Relaxed structures from a DFT study of these cases:
- C on O's site with added H near the interface of amorphous SiO2 on amorphous InGaZnO4
- C on O's site near the interface of amorphous SiO2 on amorphous InGaZnO4

They can include metastable forms and reference structures, such as a clean host or a free molecule. Learned potentials proposed many of the starting structures, and made any amorphous part.

A periodic cell (CGa20HIn20O149Si35Zn20, charge -1), relaxed in r2SCAN:
246
Lattice="11 0 0 0 11 0 0 0 26.3236" pbc="T T T"
O 6.898 4.518 -0.001
O 4.801 10.262 0.004
Si 9.359 10.038 0.099
O 7.667 9.938 0.161
O 9.81 0.511 0.424
O 6.742 1.849 0.377
O 1.554 7.439 0.538
Zn 8.853 2.087 0.615
O 4.666 3.722 0.577
Zn 0.487 5.726 0.585
Ga 6.306 0.116 0.726
O 2.171 2.46 0.712
O 2.171 10.425 0.799
In 5.441 5.761 0.999
O 9.588 5.974 0.99
O 10.041 8.981 1.148
O 6.697 7.418 1.153
In 8.7 7.518 1.919
Zn 2.967 3.837 1.979
Ga 0.894 8.641 1.956
In 1.889 0.959 2.198
O 9.003 3.19 2.164
O 1.043 4.672 2.189
O 6.033 10.706 2.465
O 4.235 5.354 2.669
Zn 4.578 9.321 2.709
O 2.668 8.398 2.848
Ga 10.649 3.556 2.854
O 5.951 2.757 3.112
O 10.902 7.42 3.131
O 0.73 10.209 3.1
O 0.4 1.951 3.291
O 3.496 10.86 3.333
O 3.098 2.473 3.416
Zn 7.827 2.475 3.494
O 8.185 8.547 3.615
Ga 5.494 4.415 3.755
O 6.964 5.523 3.761
Zn 3.594 6.925 3.769
Zn 7.395 10.249 3.848
Zn 0.748 5.828 3.913
In 5.018 1.131 3.998
O 8.54 0.78 4.202
O 5.089 8.142 4.234
Ga 2.207 9.807 4.178
O 10.303 4.489 4.46
In 10.619 0.526 4.636
Zn 6.784 7.347 4.659
In 9.89 8.056 4.894
O 2.341 6.096 4.96
Ga 2.533 2.164 5.162
O 6.134 10.801 5.253
O 1.744 0.497 5.357
O 4.711 4.534 5.41
In 8.321 4.928 5.361
O 7.276 3.088 5.487
O 8.363 6.945 5.727
O 2.621 8.922 5.704
O 10.664 9.731 5.723
O 4.248 1.859 5.87
Zn 5.038 9.232 5.987
O 1.819 3.524 6.211
O 0.1 6.876 6.246
In 7.931 1.175 6.332
O 10.104 1.787 6.273
Zn 10.834 3.599 6.296
Ga 3.12 4.927 6.309
Ga 1.829 7.455 6.526
Ga 5.601 3.45 6.685
O 6.142 7.925 7.029
O 9.429 4.707 7.184
In 1.997 10.414 7.233
O 8.255 10.372 7.332
O 6.133 1.759 7.52
O 6.585 4.868 7.514
O 3.01 6.356 7.452
Ga 4.486 0.928 7.625
Zn 10.109 9.661 7.614
O 4.211 10.104 7.552
Ga 10.102 6.407 7.803
O 3.957 3.853 7.864
Ga 7.535 8.757 7.869
O 2.724 1.234 8.098
O 1.502 8.54 8.175
Zn 10.342 1.576 8.309
O 9.22 7.988 8.254
O 8.461 2.18 8.382
Zn 5.626 6.59 8.362
O 0.322 10.921 8.41
Ga 2.353 2.965 8.473
Ga 7.946 4.016 8.492
O 0.527 3.141 8.734
O 0.424 5.872 8.992
Ga 6.811 1.458 9.339
In 2.24 6.916 9.424
O 4.271 7.666 9.545
O 5.043 0.716 9.605
O 6.878 9.192 9.563
O 8.937 5.075 9.659
In 4.771 9.626 9.725
O 6.544 3.305 9.767
Zn 4.767 4.133 9.808
Ga 10.675 4.323 9.941
Zn 0.986 9.743 10.026
O 3.093 3.052 10.238
O 6.235 6.149 10.297
O 3.447 5.556 10.641
O 7.696 0.775 10.835
O 2.917 10.243 10.82
O 10.348 10.486 10.789
In 8.436 9.658 10.86
O 9.861 2.705 11.037
Ga 7.944 5.92 11.066
O 1.423 8.083 11.09
In 3.385 1.234 11.159
Ga 4.77 6.778 11.287
Zn 2.227 4.259 11.534
O 8.954 7.473 11.469
Ga 10.637 1.129 11.647
O 0.385 4.969 11.558
In 7.609 2.739 11.659
O 1.362 1.728 11.943
O 5.454 2.203 12.078
O 4.825 8.554 12.077
In 0.181 6.982 12.354
C 7.949 4.644 12.499
Zn 9.898 4.193 12.745
In 2.746 9.001 12.723
O 7.571 9.593 12.783
O 4.655 5.857 13.091
O 10.018 0.295 13.271
O 3.525 1.149 13.367
O 2.24 6.93 13.389
Zn 8.537 7.922 13.393
Si 5.085 1.551 13.501
O 2.559 4.233 13.455
O 10.357 8.595 13.495
Zn 7.962 0.319 13.564
Ga 5.821 9.253 13.566
O 1.404 10.213 13.743
O 5.939 0.214 13.828
In 6.375 4.687 13.856
Si 3.192 5.692 13.867
O 10.144 5.942 13.87
In 1.747 2.235 13.963
Si 10.832 10.054 13.995
O 8.151 2.109 14.146
O 10.728 2.922 14.062
O 5.311 2.843 14.543
O 6.868 7.853 14.462
O 4.145 9.213 14.569
Si 9.413 2.659 14.999
H 4.894 2.983 15.417
Si 9.758 5.6 15.389
O 3.453 5.691 15.478
O 9.051 4.143 15.592
O 10.298 10.154 15.55
O 6.315 5.531 15.69
Si 7.086 6.916 15.803
O 2.221 2.179 15.925
O 8.708 6.728 15.921
Si 4.032 9.732 16.114
O 9.78 1.653 16.229
O 0.143 5.604 16.211
O 5.377 10.582 16.397
O 2.748 10.641 16.471
Si 9.524 0.095 16.6
O 7.918 10.83 16.575
O 4.523 3.743 16.945
Si 3.678 5.143 16.974
Si 2.484 1.13 17.089
O 6.56 7.707 17.105
O 4.054 8.514 17.182
Si 6.527 0.196 17.317
O 6.311 1.808 17.405
O 2.222 4.887 17.664
Si 0.702 5.446 17.692
Si 5.168 7.602 17.919
O 3.78 1.518 18.02
Si 4.994 2.573 17.971
O 4.515 6.127 17.959
O 10.035 10.765 18.096
O 1.272 1.104 18.153
O 0.688 6.942 18.327
O 10.711 4.491 18.555
O 6.434 10.603 18.828
Si 10.973 0.723 18.998
O 10.073 2.029 19.345
O 5.379 3.198 19.406
O 5.624 8.133 19.394
O 2.652 8.072 19.72
Si 10.383 3.534 19.81
Si 1.204 7.345 19.785
Si 5.828 9.647 19.975
O 0.408 10.994 20.363
O 3.123 3.975 20.452
O 0.186 8.367 20.517
O 4.317 10.015 20.463
O 1.346 5.991 20.645
Si 4.705 3.883 20.693
O 9.143 4.102 20.71
O 0.677 3.455 20.766
O 5.218 5.404 20.9
Si 3.343 8.833 20.982
Si 1.79 4.532 21.148
Si 0.616 9.721 21.316
O 6.728 9.757 21.303
O 2.155 9.554 21.803
O 4.074 7.691 21.883
O 4.994 3.005 22.013
Si 5.031 6.416 22.147
Si 8.844 3.94 22.294
O 7.557 3.003 22.532
O 6.517 6.932 22.452
O 10.757 9.901 22.645
O 1.974 4.677 22.735
O 8.921 8.031 22.846
Si 6.726 10.34 22.834
O 6.051 0.813 22.895
Si 6.121 2.413 23.007
O 10.17 3.376 23.015
O 8.573 5.386 23.033
Si 7.894 6.862 23.25
O 8.296 10.593 23.178
O 4.419 5.539 23.392
Si 9.429 9.477 23.416
Si 2.966 5.021 23.948
O 6.061 9.319 23.866
O 5.791 2.886 24.517
Si 10.594 3.383 24.586
O 0.773 2.301 24.794
O 3.013 3.644 24.804
O 2.394 6.299 24.771
O 7.63 6.902 24.854
O 9.762 9.399 24.982
O 3.03 0.881 25.091
O 2.857 9.033 25.085
O 10.935 4.875 25.168
O 9.164 3.111 25.339
Si 2.276 2.314 25.426
In 8.727 5.21 25.654
In 6.201 8.412 25.677
Si 2.774 7.538 25.755
Si 3.194 10.44 25.881
Si 5.965 3.183 26.102
O 4.323 7.246 26.248

A periodic cell (CGa20HIn20O149Si35Zn20, charge -1), relaxed in r2SCAN:
246
Lattice="11 0 0 0 11 0 0 0 26.3236" pbc="T T T"
O 4.769 10.309 0.029
Si 9.32 10.075 0.108
O 7.629 9.977 0.165
O 9.77 0.555 0.4
O 6.729 1.899 0.38
O 1.548 7.492 0.508
Zn 8.85 2.149 0.615
O 4.65 3.767 0.55
Zn 0.467 5.789 0.589
Ga 6.287 0.168 0.717
O 2.175 2.52 0.709
O 2.119 10.461 0.787
In 5.416 5.805 0.942
O 9.564 6.035 0.989
O 6.669 7.466 1.15
O 9.997 9.044 1.186
In 8.655 7.561 1.935
Ga 0.916 8.711 1.919
Zn 2.992 3.895 1.979
In 1.903 1.018 2.186
O 9.026 3.255 2.167
O 1.065 4.744 2.187
O 6.071 10.783 2.472
O 4.298 5.41 2.669
Zn 4.635 9.376 2.708
Ga 10.677 3.63 2.848
O 2.709 8.459 2.817
O 5.994 2.858 3.123
O 10.942 7.476 3.09
O 0.74 10.251 3.113
O 0.412 2.011 3.263
O 3.527 10.928 3.292
O 3.123 2.531 3.41
Zn 7.859 2.522 3.494
Zn 3.654 6.996 3.746
O 8.17 8.567 3.678
Ga 5.562 4.519 3.779
O 7.022 5.644 3.884
Zn 0.787 5.91 3.935
Zn 7.413 10.304 3.867
In 5.045 1.212 3.976
Ga 2.252 9.864 4.137
O 8.564 0.839 4.221
O 5.141 8.207 4.238
O 10.349 4.543 4.473
In 10.651 0.625 4.643
In 9.963 8.2 4.81
O 2.418 6.15 4.932
Zn 6.834 7.412 4.874
Ga 2.578 2.229 5.165
O 6.145 10.876 5.249
O 1.771 0.569 5.336
O 4.767 4.607 5.434
In 8.394 4.963 5.386
O 7.311 3.157 5.504
O 2.658 9.011 5.677
O 8.583 6.983 5.84
O 10.627 9.857 5.763
O 4.294 1.925 5.861
Zn 5.026 9.307 5.951
O 0.198 7.007 6.098
O 1.857 3.595 6.194
O 10.135 1.869 6.299
Zn 10.885 3.668 6.319
Ga 3.156 4.989 6.295
In 7.96 1.266 6.351
Ga 1.903 7.541 6.512
Ga 5.633 3.513 6.705
O 6.215 7.944 6.935
O 9.483 4.783 7.24
In 1.993 10.499 7.216
O 3.035 6.412 7.438
O 8.203 10.495 7.407
O 6.162 1.84 7.542
Ga 10.024 6.619 7.52
O 4.238 10.144 7.53
Ga 4.528 0.965 7.613
O 6.623 4.914 7.58
Zn 10.072 9.83 7.648
O 3.987 3.911 7.878
Ga 7.53 8.84 7.862
O 2.751 1.298 8.043
O 1.577 8.639 8.156
O 9.23 8.131 8.26
Zn 10.374 1.678 8.36
O 8.5 2.239 8.422
Zn 5.688 6.632 8.378
O 0.34 0.018 8.455
Ga 2.409 3.008 8.499
Ga 7.945 4.038 8.59
O 0.573 3.267 8.735
O 0.388 6.156 8.771
Ga 6.824 1.481 9.37
In 2.28 6.987 9.399
O 4.328 7.662 9.502
O 5.053 0.718 9.564
O 6.856 9.12 9.566
Ga 10.77 4.682 9.656
In 4.762 9.636 9.708
Zn 4.82 4.138 9.815
O 8.945 4.993 9.816
O 6.583 3.306 9.858
Zn 1.012 9.74 10.012
O 3.146 3.019 10.253
O 6.252 6.127 10.336
O 3.46 5.562 10.575
O 7.68 0.708 10.807
O 2.918 10.219 10.787
O 10.361 10.363 10.848
In 8.409 9.639 10.861
O 1.418 8.051 11.085
In 3.431 1.197 11.188
Ga 7.906 5.847 11.193
O 0.507 4.982 11.328
Ga 4.768 6.746 11.303
O 9.775 2.483 11.396
Zn 2.334 4.253 11.524
O 8.988 7.348 11.562
Ga 10.657 0.926 11.833
In 7.642 2.615 11.826
O 1.369 1.631 12.003
O 5.412 2.044 12.072
O 4.775 8.507 12.063
In 0.133 6.934 12.327
Zn 10.5 3.833 12.595
C 7.591 4.604 12.621
In 2.722 8.96 12.738
O 7.558 9.488 12.76
O 4.508 5.806 13.082
H 8.389 4.645 13.348
O 9.962 0.045 13.393
O 3.536 0.919 13.363
O 2.125 6.899 13.412
Zn 8.477 7.878 13.449
O 2.442 4.193 13.463
Si 5.078 1.445 13.559
Ga 5.772 9.19 13.552
Zn 7.946 0.171 13.7
O 10.271 5.521 13.687
O 10.347 8.37 13.694
O 5.966 0.092 13.814
O 1.359 10.082 13.801
Si 3.069 5.665 13.895
In 1.887 2.079 14.042
In 5.963 4.389 13.966
O 8.224 2.018 14.098
O 10.843 2.69 14.144
Si 10.815 9.854 14.144
O 6.734 7.789 14.432
O 5.185 2.617 14.635
O 4.101 9.164 14.56
Si 9.472 2.519 15.007
Si 9.794 5.452 15.234
O 3.389 5.667 15.49
O 8.678 6.613 15.525
O 9.117 4.016 15.561
O 6.27 5.416 15.686
Si 7.039 6.79 15.7
O 10.332 10.002 15.706
O 2.088 2.083 16.034
Si 4.045 9.696 16.104
O 0.095 5.665 16.154
O 9.776 1.538 16.262
O 5.37 10.586 16.349
O 2.743 10.559 16.499
O 7.905 10.769 16.54
Si 9.513 10.997 16.674
O 4.412 3.748 17.03
Si 3.629 5.144 17.006
O 6.668 7.551 17.082
Si 2.476 1.034 17.159
O 4.17 8.479 17.156
Si 6.514 0.195 17.277
O 6.32 1.801 17.388
O 2.148 4.979 17.68
Si 0.625 5.512 17.654
Si 4.976 2.55 17.927
Si 5.261 7.545 17.894
O 3.802 1.443 18.024
O 4.507 6.123 17.967
O 9.965 10.737 18.2
O 1.301 0.932 18.269
O 0.573 7.004 18.3
O 10.635 4.541 18.504
O 6.456 10.582 18.782
Si 10.937 0.704 19.064
O 10.085 2.064 19.299
O 5.374 3.131 19.397
O 5.712 8.104 19.362
O 2.604 8.117 19.634
Si 1.157 7.39 19.739
Si 10.365 3.573 19.766
Si 5.859 9.63 19.931
O 3.135 4.018 20.434
O 4.336 9.989 20.381
O 0.275 0.042 20.492
O 0.166 8.404 20.519
O 1.342 6.033 20.587
O 0.673 3.509 20.704
Si 4.718 3.866 20.657
O 9.134 4.122 20.693
O 5.271 5.378 20.869
Si 3.332 8.838 20.896
Si 1.789 4.578 21.099
O 6.731 9.777 21.277
Si 0.608 9.731 21.354
O 2.176 9.585 21.744
O 4.049 7.668 21.777
O 4.982 3.01 22.004
Si 5.024 6.416 22.082
Si 8.836 3.966 22.275
O 6.491 6.969 22.426
O 7.556 3.023 22.52
O 1.943 4.723 22.694
O 10.826 9.823 22.743
O 8.908 8.037 22.845
Si 6.752 10.364 22.802
O 6.077 0.834 22.89
Si 6.119 2.434 22.99
O 10.168 3.423 23.007
O 8.543 5.406 23.019
O 8.332 10.602 23.131
Si 7.862 6.88 23.23
O 4.398 5.564 23.341
Si 9.435 9.468 23.43
Si 2.943 5.064 23.9
O 6.083 9.359 23.851
O 5.788 2.914 24.503
Si 10.582 3.436 24.58
O 2.381 6.35 24.726
O 0.756 2.352 24.806
O 2.99 3.696 24.777
O 7.588 6.92 24.836
O 9.702 9.39 25.01
O 3.012 0.931 25.099
O 2.846 9.088 25.068
O 10.918 4.929 25.169
O 9.15 3.164 25.333
Si 2.264 2.372 25.42
In 8.717 5.263 25.643
Si 2.761 7.583 25.714
In 6.195 8.455 25.656
Si 3.168 10.486 25.88
Si 5.955 3.224 26.083
O 4.313 7.288 26.202
O 6.89 4.557 26.316

A periodic cell (CGa20HIn20O149Si35Zn20, charge +5), relaxed in r2SCAN:
246
Lattice="11 0 0 0 11 0 0 0 26.3236" pbc="T T T"
Si 9.374 10.033 0.143
O 4.694 10.202 0.221
O 6.765 1.84 0.346
O 7.709 10.016 0.271
Zn 8.819 2.054 0.386
Zn 0.505 5.727 0.499
O 1.666 7.356 0.491
O 9.963 0.503 0.565
O 4.654 3.606 0.612
Ga 6.264 0.119 0.717
O 1.999 2.353 0.687
O 1.95 10.238 0.724
In 5.429 5.729 0.914
O 9.589 5.946 0.975
O 6.651 7.444 1.128
O 10.076 8.974 1.157
In 0.872 0.789 1.595
In 8.637 7.529 1.783
Ga 1.06 8.622 1.822
O 9.168 3.174 1.942
Zn 2.98 3.612 1.92
O 1.154 4.688 2.134
O 6.103 10.921 2.514
Zn 4.596 9.546 2.629
Ga 10.745 3.626 2.736
O 4.323 5.485 2.654
O 2.763 8.559 2.815
O 0.105 7.406 2.994
Zn 7.947 2.401 3.122
O 0.639 10.217 3.129
O 3.55 0.084 3.343
O 0.474 2.008 3.25
O 6.181 2.922 3.382
O 8.233 8.595 3.556
O 3.437 2.961 3.696
Zn 3.764 7.096 3.667
Ga 5.427 4.543 3.815
O 6.945 5.686 3.845
Zn 0.986 5.877 3.78
Zn 7.446 10.324 3.796
In 5.042 1.312 3.999
Ga 2.261 10.034 4.049
O 8.585 0.909 4.166
O 5.197 8.366 4.217
O 10.396 4.491 4.389
In 10.088 8.252 4.57
In 10.645 0.684 4.69
Zn 6.891 7.506 4.717
O 2.515 6.229 4.94
In 8.434 4.969 5.075
Ga 2.611 2.28 5.163
O 6.251 0.011 5.294
O 1.704 0.699 5.436
O 4.836 4.759 5.565
O 2.708 9.186 5.637
O 8.715 6.994 5.687
O 10.503 9.871 5.71
Zn 5.033 9.46 5.896
O 4.289 1.944 6.027
O 7.377 3.357 5.994
O 0.325 7.109 5.991
In 7.791 1.256 6.245
Zn 10.796 3.605 6.197
O 1.778 3.591 6.338
Ga 3.135 5.027 6.274
O 9.953 1.861 6.397
Ga 2.034 7.642 6.405
Ga 5.636 3.611 6.804
O 6.242 8.111 6.891
O 9.47 4.851 7.066
Ga 10.02 6.666 7.175
In 2.036 10.562 7.241
O 3.162 6.51 7.465
Zn 10.008 9.837 7.534
O 4.316 10.231 7.624
O 8.205 10.629 7.567
Ga 4.523 1.069 7.748
O 6.138 2.004 7.799
O 3.799 3.946 7.846
Zn 5.293 6.74 7.918
O 6.382 5.005 7.96
Ga 7.418 9.003 7.965
O 1.646 8.662 8.078
Ga 8.097 4.296 8.233
O 2.718 1.306 8.327
O 9.057 8.005 8.291
Zn 10.171 1.606 8.367
Ga 2.154 3.058 8.359
O 0.273 10.976 8.408
O 8.43 2.577 8.89
O 0.348 3.193 8.87
O 0.083 6.436 8.87
In 2.128 7.107 9.389
Ga 6.758 1.791 9.592
Zn 4.358 4.46 9.591
O 4.641 7.58 9.593
O 6.899 9.36 9.71
O 5.05 0.849 9.76
O 8.882 5.143 9.78
Ga 9.53 6.916 9.809
In 4.773 9.668 9.753
Zn 0.842 9.867 9.997
O 2.88 3.194 10.219
Ga 10.404 4.106 10.174
O 6.004 3.709 10.347
O 2.782 10.195 10.546
O 3.286 5.78 10.642
In 3.101 1.229 10.774
O 10.262 10.82 10.805
In 8.31 10.155 10.997
O 7.524 1.15 11.146
O 1.338 8.217 11.093
C 6.652 4.449 11.205
O 0.412 5.153 11.365
O 6.35 5.652 11.389
Ga 4.719 6.783 11.395
O 9.31 7.764 11.381
O 9.892 2.896 11.613
Zn 2.243 4.382 11.558
Ga 10.64 1.186 11.981
O 4.752 8.558 12.067
O 1.405 1.687 12.188
In 7.813 2.913 12.282
In 0.195 7.117 12.446
O 3.943 0.471 12.549
In 2.762 9.297 12.645
O 7.517 9.658 12.863
O 5.726 2.65 13.075
Zn 0.051 4.129 13.06
O 4.356 5.78 13.178
Zn 8.472 7.987 13.21
O 9.87 0.196 13.441
Si 4.914 1.284 13.548
O 2.105 4.537 13.505
O 2.089 7.247 13.547
Ga 5.743 9.245 13.569
O 10.049 5.731 13.698
O 10.304 8.54 13.752
O 1.317 10.361 13.832
Si 2.894 5.915 13.938
O 5.945 0.165 14.093
Zn 7.891 0.253 14.096
O 8.246 2.201 14.203
O 6.713 7.641 14.169
Si 10.759 10.022 14.2
In 1.797 1.565 14.281
O 10.876 2.708 14.296
In 4.852 4 14.481
O 4.074 9.243 14.539
O 3.883 2.079 14.57
O 6.619 5.093 15.102
Si 9.509 2.64 15.157
Si 9.75 5.62 15.293
H 7.376 4.516 15.387
O 3.439 5.626 15.492
Si 6.994 6.717 15.465
O 9.065 4.159 15.598
O 8.6 6.695 15.677
O 10.379 10.196 15.763
O 0.103 5.739 16.125
Si 3.976 9.618 16.14
O 1.635 1.921 16.243
O 9.643 1.658 16.408
O 7.882 10.812 16.431
O 5.396 10.277 16.525
O 2.756 10.599 16.482
Si 9.479 0.083 16.77
O 4.473 3.761 16.79
O 6.249 7.184 16.766
Si 3.503 5.089 17.065
O 3.9 8.294 17.053
O 6.164 1.733 17.196
Si 6.497 0.134 17.292
Si 2.32 0.954 17.311
O 2.035 4.767 17.592
Si 0.561 5.47 17.662
Si 5.049 7.463 17.835
Si 4.915 2.54 17.867
O 3.663 1.561 18.011
O 4.328 6.025 18.07
O 0.669 6.935 18.312
O 9.845 10.732 18.276
O 10.514 4.517 18.424
O 1.296 0.636 18.503
O 6.577 10.666 18.83
O 5.765 8.151 19.105
Si 10.849 0.629 19.212
O 5.359 3.241 19.237
O 10.07 2.042 19.274
O 2.675 8.05 19.635
Si 10.329 3.558 19.732
Si 1.22 7.349 19.771
Si 5.913 9.607 19.879
O 4.38 9.954 20.268
O 3.165 4.023 20.374
O 0.226 8.391 20.492
O 0.695 3.494 20.569
Si 4.75 3.892 20.601
O 1.375 6.006 20.641
O 0.065 0.005 20.666
O 9.116 4.119 20.66
O 5.309 5.397 20.831
Si 3.38 8.836 20.876
Si 1.806 4.519 21.075
O 6.73 9.628 21.259
Si 0.629 9.685 21.399
O 2.227 9.635 21.671
O 4.124 7.69 21.77
O 5.048 2.969 21.886
Si 5.038 6.389 22.088
Si 8.851 3.938 22.248
O 7.581 2.998 22.524
O 6.489 6.916 22.523
O 1.942 4.526 22.677
Si 6.818 10.323 22.749
O 6.126 0.785 22.765
O 10.944 9.649 22.838
Si 6.14 2.38 22.922
O 10.223 3.39 22.904
O 8.926 7.993 22.877
O 8.579 5.356 23.044
O 8.412 10.565 23
O 4.367 5.472 23.276
Si 7.898 6.828 23.259
Si 9.477 9.429 23.411
Si 2.936 4.945 23.863
O 6.173 9.421 23.913
O 5.744 2.799 24.457
Si 10.608 3.35 24.473
O 0.749 2.225 24.726
O 2.361 6.245 24.66
O 2.986 3.606 24.812
O 7.662 6.872 24.878
O 2.913 8.981 25.044
O 9.689 9.475 25.007
O 2.997 0.812 25.163
O 9.142 3.057 25.169
O 10.926 4.804 25.158
Si 2.238 2.268 25.385
In 8.736 5.152 25.612
Si 2.821 7.453 25.633
In 6.216 8.357 25.604
Si 3.133 10.356 25.907
Si 5.925 3.139 26.029
O 4.383 7.144 26.068
O 6.856 4.48 26.25

A periodic cell (CGa20HIn20O149Si35Zn20, charge +5), relaxed in r2SCAN:
246
Lattice="11 0 0 0 11 0 0 0 26.3236" pbc="T T T"
Si 9.385 10.034 0.138
O 4.706 10.205 0.212
O 7.722 10.018 0.278
O 6.787 1.845 0.367
Zn 8.843 2.051 0.355
Zn 0.502 5.733 0.492
O 1.671 7.357 0.481
O 9.98 0.503 0.555
O 4.677 3.59 0.636
Ga 6.277 0.118 0.709
O 2.006 2.355 0.687
O 1.964 10.235 0.719
In 5.432 5.731 0.907
O 9.583 5.95 0.958
O 6.632 7.461 1.124
O 10.087 8.98 1.157
In 0.884 0.782 1.588
In 8.626 7.543 1.744
Ga 1.082 8.621 1.811
O 9.193 3.171 1.918
Zn 2.991 3.606 1.922
O 1.167 4.687 2.13
O 6.116 10.924 2.51
O 4.327 5.474 2.649
Zn 4.616 9.538 2.628
Ga 10.766 3.616 2.724
O 2.789 8.557 2.804
O 0.128 7.403 2.972
Zn 7.972 2.377 3.07
O 0.658 10.212 3.125
O 0.492 2 3.245
O 3.565 0.083 3.336
O 6.249 2.91 3.519
O 8.239 8.589 3.534
O 3.484 2.954 3.705
Zn 3.783 7.094 3.663
Ga 5.41 4.524 3.822
O 6.935 5.668 3.837
Zn 0.997 5.88 3.772
Zn 7.463 10.317 3.784
In 5.062 1.291 4.002
Ga 2.28 10.03 4.041
O 8.595 0.91 4.164
O 5.216 8.359 4.228
O 10.405 4.464 4.384
In 10.102 8.264 4.531
In 10.666 0.698 4.699
Zn 6.908 7.499 4.712
O 2.527 6.227 4.924
In 8.453 4.961 5.014
Ga 2.648 2.283 5.182
O 6.263 10.991 5.291
O 1.733 0.707 5.445
O 4.837 4.751 5.571
O 8.725 6.974 5.641
O 2.729 9.187 5.625
O 10.49 9.879 5.683
O 0.331 7.104 5.938
Zn 5.049 9.432 5.923
O 4.339 1.958 6.068
In 7.792 1.223 6.23
O 7.416 3.403 6.151
Zn 10.812 3.598 6.217
O 1.79 3.592 6.324
Ga 3.134 5.043 6.272
O 9.94 1.864 6.408
Ga 2.035 7.645 6.386
Ga 5.529 3.554 6.831
O 6.284 8.109 6.921
O 9.483 4.854 7.067
Ga 10.02 6.664 7.122
In 2.069 10.551 7.251
O 3.189 6.527 7.443
Zn 10.037 9.834 7.517
O 4.336 10.2 7.648
O 8.229 10.649 7.576
Ga 4.558 1.024 7.81
O 6.181 1.961 7.84
O 3.782 3.945 7.845
Zn 5.318 6.742 7.939
Ga 8.007 4.125 7.957
O 6.319 4.959 8.015
O 1.635 8.649 8.034
Ga 7.435 9.033 8.003
O 9.12 8.052 8.225
O 2.741 1.297 8.326
Zn 10.159 1.569 8.389
Ga 2.157 3.043 8.373
O 0.296 10.972 8.399
O 0.335 3.188 8.835
O 0.127 6.417 8.784
O 8.47 2.636 8.967
In 2.177 7.133 9.368
Ga 6.793 1.729 9.645
Zn 4.37 4.453 9.591
O 4.643 7.574 9.612
O 5.052 0.817 9.794
O 8.93 5.282 9.782
Ga 9.74 7.111 9.763
O 6.947 9.363 9.752
In 4.814 9.649 9.852
Zn 0.835 9.901 10.037
O 2.868 3.184 10.207
Ga 10.414 4.046 10.181
O 5.958 3.587 10.365
H 8.276 5.267 10.5
O 3.275 5.767 10.597
O 2.775 10.18 10.567
In 3.079 1.222 10.79
O 10.271 10.864 10.794
O 1.289 8.192 11.039
In 8.39 10.012 11.135
O 7.57 1.068 11.172
C 6.608 4.351 11.189
O 0.392 5.146 11.322
O 6.311 5.567 11.318
O 9.348 7.87 11.324
Ga 4.679 6.771 11.435
Zn 2.232 4.395 11.54
O 9.855 2.908 11.618
Ga 10.624 1.201 12.014
O 4.755 8.589 12.059
O 1.393 1.712 12.169
In 7.774 2.832 12.348
In 0.164 7.128 12.449
O 3.878 0.482 12.581
In 2.757 9.306 12.686
O 5.706 2.62 13.031
O 7.563 9.594 12.999
Zn 0.062 4.123 13.07
O 4.315 5.812 13.109
O 9.856 0.165 13.429
Si 4.895 1.284 13.545
O 2.077 4.545 13.48
O 2.075 7.253 13.519
Ga 5.717 9.234 13.618
O 10.081 5.718 13.668
Zn 8.477 8.049 13.751
O 10.354 8.547 13.798
O 1.322 10.396 13.849
Si 2.887 5.913 13.916
O 5.927 0.154 14.055
Zn 7.872 0.234 14.191
O 10.868 2.641 14.245
Si 10.774 10.047 14.226
In 1.822 1.598 14.268
O 8.251 2.167 14.25
O 6.543 7.691 14.317
O 4.016 9.284 14.541
O 3.907 2.1 14.59
In 4.946 3.983 14.552
O 6.55 5.069 14.979
Si 9.527 2.644 15.174
Si 9.716 5.622 15.259
O 3.421 5.619 15.467
Si 6.859 6.556 15.452
O 8.526 6.724 15.465
O 9.188 4.151 15.624
O 10.362 10.2 15.782
O 0.021 5.904 16.138
O 1.649 1.88 16.238
Si 3.975 9.609 16.157
O 9.678 1.663 16.429
O 7.878 10.842 16.429
O 5.389 10.31 16.491
O 2.74 10.539 16.574
Si 9.479 0.102 16.793
O 4.408 3.755 16.83
O 6.326 6.998 16.886
O 3.994 8.252 17.012
Si 3.449 5.093 17.051
O 6.144 1.742 17.217
Si 6.481 0.148 17.291
Si 2.316 0.934 17.335
O 1.957 4.794 17.531
Si 0.504 5.532 17.643
Si 4.89 2.546 17.887
Si 5.085 7.393 17.851
O 3.655 1.543 18.04
O 4.242 6.019 18.095
O 9.824 10.752 18.304
O 10.466 4.566 18.409
O 0.656 6.964 18.353
O 1.272 0.668 18.524
O 6.578 10.639 18.814
O 5.751 8.126 19.131
Si 10.827 0.661 19.232
O 10.049 2.076 19.288
O 5.353 3.233 19.261
O 2.671 8.098 19.637
Si 10.301 3.604 19.712
Si 1.226 7.38 19.795
Si 5.917 9.59 19.874
O 4.396 9.974 20.279
O 3.152 4.026 20.377
O 0.67 3.558 20.546
O 0.23 8.421 20.517
Si 4.737 3.903 20.606
O 0.049 0.04 20.689
O 9.094 4.155 20.661
O 1.414 6.055 20.688
O 5.291 5.412 20.83
Si 3.381 8.869 20.88
Si 1.801 4.545 21.075
O 6.743 9.625 21.253
Si 0.633 9.721 21.41
O 2.233 9.678 21.677
O 4.117 7.714 21.779
O 5.038 2.996 21.907
Si 5.027 6.408 22.082
Si 8.845 3.953 22.244
O 7.579 3.011 22.531
O 6.484 6.924 22.523
O 6.128 0.794 22.743
O 1.939 4.506 22.681
Si 6.819 10.331 22.735
Si 6.139 2.388 22.92
O 10.224 3.405 22.89
O 8.928 8.001 22.872
O 10.95 9.671 22.853
O 8.412 10.573 23.006
O 8.575 5.364 23.066
O 4.361 5.489 23.275
Si 7.893 6.842 23.256
Si 9.479 9.437 23.407
Si 2.934 4.949 23.856
O 6.165 9.442 23.908
O 5.753 2.78 24.469
Si 10.618 3.36 24.456
O 2.35 6.25 24.648
O 0.759 2.237 24.718
O 2.998 3.619 24.825
O 7.656 6.891 24.877
O 2.924 8.984 25.037
O 9.688 9.467 25.006
O 3.003 0.818 25.163
O 9.149 3.063 25.15
O 10.931 4.811 25.151
Si 2.247 2.276 25.382
In 8.739 5.159 25.582
Si 2.821 7.453 25.618
In 6.199 8.361 25.586
Si 3.144 10.359 25.897
Si 5.94 3.135 26.033
O 4.38 7.135 26.055
O 6.862 4.485 26.244
